When Ge2InTaTe8 (space group Cm) is calculated with DFT-r2SCAN, the electronic density of states near the Fermi level (within about 0.4 eV) is 0.266 states/eV per atom.

We ran DFT-PBE on B2La4N5 (space group C2/m) and found that its electronic density of states near the Fermi level (within about 0.4 eV) is 0.141 states/eV per atom.

We ran DFT-PBEsol on nickel palladium rhodium sulfide (NiPdRh4S8) (space group F-43m) and found that its electronic density of states near the Fermi level (within about 0.4 eV) is 0.619 states/eV per atom.

We ran DFT-PBEsol on hafnium zirconium vanadium oxide (HfZr2VO8) (space group I-42m) (remark: doubtful) and found that its electronic density of states near the Fermi level (within about 0.4 eV) is 0.210 states/eV per atom and its spin polarization near the Fermi level is 97.24 %.